compound & symmetry & system & theory & separation of the neighboring germanium atoms pulled apart most under tensile loading to 12.5% strain [Å] & separation of the neighboring germanium atoms pulled apart most under tensile loading to 15% strain [Å] & separation of the neighboring germanium atoms pulled apart most under tensile loading to 17.5% strain [Å] & separation of the neighboring germanium atoms pulled apart most under tensile loading to 20% strain [Å] & separation of the neighboring germanium atoms pulled apart most under tensile loading to 22.5% strain [Å] \\
\hline
germanium (Ge) & Fd-3m & under [211] uniaxial tensile stress & r2SCAN & 2.655 & 2.707 & 2.759 & 2.827 & 2.896 \\